Computed values

At the PBE+rVV10L level, MnP-type PtGe (space group Pnma) shows a density of electronic states g(E) within roughly 0.2 eV on either side of the Fermi level of 0.256 states/eV per atom.

According to PW91, the L10 TiGa(1 0 1) surface (d_slab = 9.1 Å) has a density of electronic states g(E) within roughly 0.2 eV on either side of the Fermi level of 1.055 states/eV per atom.

According to LDA, the orthorhombic TiMo(0 1 0) surface (space group Cmmm, #65) (d_slab = 11.5 Å) has a density of electronic states g(E) within roughly 0.2 eV on either side of the Fermi level of 1.128 states/eV per atom.

At the PBE+D3(BJ) level, a nanosheet of trigonal TiSTe (space group P3m1, #156) (layer number N = 1) shows a density of electronic states g(E) within roughly 0.2 eV on either side of the Fermi level of 0.450 states/eV per atom.

At the LDA level, the rhombohedral Mg5Au(10-10) surface (space group R32, #155) (d_slab = 4.6 Å) shows a density of electronic states g(E) within roughly 0.2 eV on either side of the Fermi level of 0.499 states/eV per atom.

At the PBEsol level, the tetragonal TiIn(1 1 0) surface (space group P4/mmm, #123) (d_slab = 4.2 Å) shows a density of electronic states g(E) within roughly 0.2 eV on either side of the Fermi level of 2.207 states/eV per atom.

According to LDA, the (0001) surface of delta-Pd2Al3 (space group P-3m1) (15.7 Å film) has a density of electronic states g(E) within roughly 0.2 eV on either side of the Fermi level of 0.238 states/eV per atom.

According to PBE+D3(BJ), tetragonal MoOS (space group P4/nmm, #129) has a density of electronic states g(E) within roughly 0.2 eV on either side of the Fermi level of 0.565 states/eV per atom.

According to LDA, the (11-20) surface of Ti2CN (space group R-3m) (4.5 Å film) (remark: doubtful: the k-mesh, or the interpolation on it, may be too coarse) has a density of electronic states g(E) within roughly 0.2 eV on either side of the Fermi level of 0.457 states/eV per atom.

According to r2SCAN, the orthorhombic CuAl4(0 0 1) surface (space group Immm, #71) (d_slab = 14.0 Å) has a density of electronic states g(E) within roughly 0.2 eV on either side of the Fermi level of 0.405 states/eV per atom.

According to PBE, the tetragonal TaWMo(1 1 0) surface (space group I4mm, #107) (d_slab = 9.0 Å) has a density of electronic states g(E) within roughly 0.2 eV on either side of the Fermi level of 0.745 states/eV per atom.

According to PBE, a film with its surfaces parallel to the (10-10) planes of NbN (t ≈ 8 Å, outermost Nb atoms replaced with Ta) has a density of electronic states g(E) within roughly 0.2 eV on either side of the Fermi level of 0.474 states/eV per atom.

According to r2SCAN, the orthorhombic VCoSi(0 1 0) surface (space group Pnma, #62) (d_slab = 3.6 Å) (remark: doubtful) has a density of electronic states g(E) within roughly 0.2 eV on either side of the Fermi level of 0.752 states/eV per atom.

At the LDA (VWN) level, a nanosheet of hexagonal ReSTe (space group P63mc, #186) (2 layers thick) shows a density of electronic states g(E) within roughly 0.2 eV on either side of the Fermi level of 0.794 states/eV per atom.

At the BLYP level, the rock-salt ScBi(0 0 1) surface (d_slab = 8.9 Å) shows a density of electronic states g(E) within roughly 0.2 eV on either side of the Fermi level of 0.172 states/eV per atom.

According to r2SCAN+SOC, hexagonal diamond Sn has a density of electronic states g(E) within roughly 0.2 eV on either side of the Fermi level of 0.029 states/eV per atom.